First-principles data

formula; space group; case; theory; remark; result; observed
Ga4P3N; Cm; -; r2SCAN; -; volume per atom 17.8 Å^3/atom; -
A15 W; -; -; spline MEAM (force field); -; minimum optical phonon frequency ω_min at the Γ point (imaginary modes negative) 81.66 cm^-1; -
ZnFeSb; P4/nmm; -; PBEsol; -; theoretical bandgap 0.00 eV; -
BaSrScAsO6; F-43m; -; r²SCAN+D3(BJ)-ATM; -; electron effective mass 0.56 m_e; -
Al4Ag3Zn5; No. 8; -; LDA; -; theoretical bandgap 0.00 eV; -
Pd3V; No. 166; -; HSE06; -; theoretical bandgap 0.00 eV; -
epsilon-Ag3Sn; Pmmn; +2% biaxial strain in the (001) plane, other dimensions held; HSE06; -; theoretical bandgap 0.00 eV; unstrained Ag3Sn (Pmmn): band gap 0 eV (a metal, no gap)
Sr4SSe3; Pmmm; -; PBEsol; doubtful; electron effective mass 0.38 m_e; -